Computed values

α-cristobalite SiO2(101) with a single-silanol density of 4.9 nm⁻², reaction Y-O-H* + InMe3 → Y-O-InMe2* + CH4 (next cycle's ligand exchange; following O-H* + YCp3 → O-Y(C5H5)2* + CpH and then O-Y(C5H5)2* + H2O → O-Y(C5H5)(OH)* + CpH and then O-Y(C5H5)(OH)* + H2O → O-Y(OH)2* + CpH; the grafted Y is bonded to three O and one OH of the surface), cell area 1.63 nm² by transition-state theory on HSE06-D3(BJ)//r²SCAN+rVV10 (remark: r2SCAN+rVV10 missed its lab check on barriers; a surface group had already gained or lost an atom, unlike in the equation; the reference surface relaxed to a lower form; the starting fragment isn't quite the equation's) -> log10 of the first-order rate constant in s⁻¹ for barrier crossing from the adsorbed state at 400 °C 4.3
H:Si(100)-2×1 with both atoms of every dimer singly terminated, reaction Si-H* + MgCp2 → Si-C5H5* + MgH(C5H5) (ligand's swap with surface hydrogen), cell area 1.18 nm² by transition-state theory on HSE06-D3(BJ)//r²SCAN+rVV10 with a ωB97M-V cluster correction (remark: not checked against measurements) -> log10 of the first-order rate constant in s⁻¹ for barrier crossing from the adsorbed state at 100 °C -7.8, log10 of the first-order rate constant in s⁻¹ for barrier crossing from the adsorbed state at 200 °C -3.5, log10 of the first-order rate constant in s⁻¹ for barrier crossing from the adsorbed state at 300 °C -0.6, log10 of the first-order rate constant in s⁻¹ for barrier crossing from the adsorbed state at 400 °C 1.4